First-principles data

crystal	symmetry	system	experiment	method	remark	result
HfS	I4₁md	biaxial ε∥ = -2%, (001) plane	-	r²SCAN	doubtful: the gap is so narrow that the bands may be crossed or inverted	computed lowest direct band-gap energy E_dir 0.345 eV
CuAlSnSe4	I-4	-	-	HSE06	-	computed lowest direct band-gap energy E_dir 1.799 eV
SrGeF	R3̄m	-	-	M11-L	-	computed lowest direct band-gap energy E_dir 0.214 eV
BeZn₄SSe₄	R3m	-	-	r²SCAN	-	computed lowest direct band-gap energy E_dir 2.244 eV
Mg₃N₂	P6₃/mmc	biaxial ε∥ = -2.25%, (0001) plane	unstrained Mg3N2 (anti-bixbyite, Ia-3): band gap = 2.8 eV	TPSS	-	computed lowest direct band-gap energy E_dir 1.551 eV
AlB3N4	P-43m	at 4 GPa	-	DD-RSH-CAM	-	computed lowest direct band-gap energy E_dir 5.844 eV
SnSi5	I-4m2	+1.5% uniaxial strain along [001]	-	GW (G0W0@HSE06)	-	computed lowest direct band-gap energy E_dir 1.069 eV
half-Heusler ScPtSb	-	under biaxial strain of -3% in the (110) plane, other dimensions fixed	-	TPSSh	-	computed lowest direct band-gap energy E_dir 1.679 eV
CuPbAsO₄	P1̄	biaxial ε∥ = +1.5%, (001) plane	-	HSE06	-	computed lowest direct band-gap energy E_dir 3.391 eV
Sr3Sc2O5Te	P4/mmm	-	-	r2SCAN+rVV10	-	computed lowest direct band-gap energy E_dir 2.857 eV
Ca₃SnSe₄	P4/mmm	at 0.5 gigapascals	-	HSE06	-	computed lowest direct band-gap energy E_dir 0.697 eV
Lu₂ScInN₄	P4/mmm	-	-	mBJ	-	computed lowest direct band-gap energy E_dir 1.121 eV
MgCdTe₂	R3m	ε_[0001] = -3%, uniaxial	-	GLLB-SC	-	computed lowest direct band-gap energy E_dir 2.173 eV
Sr3CaSe8	P2	-	-	TPSSh	-	computed lowest direct band-gap energy E_dir 1.373 eV
La2Te2S	R-3m	-	-	HSE06+D3(BJ)	-	computed lowest direct band-gap energy E_dir 1.517 eV
CsPbCO₃F	P6̄m2	biaxial ε∥ = +1%, (0001) plane	-	PBEsol+SOC	-	computed lowest direct band-gap energy E_dir 2.788 eV
InGa₂P₂Sb	Imm2	uniaxial strain ∥ [010]: -2.25%, transverse dimensions constant	-	DD-PBE0	-	computed lowest direct band-gap energy E_dir 0.706 eV
SnP	R3m	-	-	HSE06+D3(BJ)	doubtful	computed lowest direct band-gap energy E_dir 0.606 eV
MgLa₂GeO₆	R3̄	-	-	HSE06	-	computed lowest direct band-gap energy E_dir 6.109 eV
In4BiSb3	P-43m	+1.6% uniaxial strain along [001]	-	CAM-B3LYP	-	computed lowest direct band-gap energy E_dir 1.599 eV; energy relative to the unstrained structure 1.571 meV atom⁻¹; axial stress under uniaxial loading (tensile positive) 0.873 GPa
GeBiF₅	C2/c	-	-	PBEsol	-	computed lowest direct band-gap energy E_dir 2.868 eV
Ba₂LaTaO₆	I4/m	-	-	GW (G0W0@HSE06)	-	computed lowest direct band-gap energy E_dir 5.657 eV
InGaAl2N4	Amm2	-1% biaxial strain in the (001) plane	-	PBEsol	-	computed lowest direct band-gap energy E_dir 1.629 eV
zinc-blende BeS	F-43m	-1.5% biaxial strain in the (001) plane	-	DD-r2SCANH	-	computed lowest direct band-gap energy E_dir 7.441 eV
Sn₃S₂Se₄	P3̄m1	biaxial ε∥ = +1.5%, (0001) plane	-	HSE06+D3	-	computed lowest direct band-gap energy E_dir 1.878 eV; energy relative to the unstrained structure 5.347 meV atom⁻¹; average in-plane stress (tensile positive) 1.981 GPa
GeBiTe₃	R3̄	keeping the SiBiTe₃ lattice	-	HSE06+D3(BJ)	-	computed lowest direct band-gap energy E_dir 0.699 eV
Ag₂ZnSnTe₄	I4̄	biaxial ε∥ = +0.75%, (001) plane	-	HSE06	-	computed lowest direct band-gap energy E_dir 0.882 eV; energy relative to the unstrained structure -0.068 meV atom⁻¹; average in-plane stress (tensile positive) 0.330 GPa
Be4S3O	P-43m	-	-	r2SCAN0+SOC	-	computed lowest direct band-gap energy E_dir 4.499 eV
Sr₂La₂O₂Te₃	C2/m	-	-	MS0	-	computed lowest direct band-gap energy E_dir 1.819 eV
CaAuF₅	P1̄	biaxial ε∥ = +0.5%, (001) plane	-	HSE06	-	computed lowest direct band-gap energy E_dir 4.594 eV
Y₃CuSnS₇	P6₃	biaxial ε∥ = +3%, (0001) plane	-	LDA	-	computed lowest direct band-gap energy E_dir 1.738 eV
Li2B2ZrO6	R-3m	-	-	HSE06	-	computed lowest direct band-gap energy E_dir 4.792 eV